1. CdMnTe2 (Pmmm): DFT-PBEsol maximum spin magnetic moment on a single atom 4.111 μ_B